First-principles data

When the Si(001) surface after adding 1 B, 2 P and 2 H and removing 2 Si (configuration 20474e) is calculated with PBEsol, the energy relative to the initial configuration is -0.44 eV.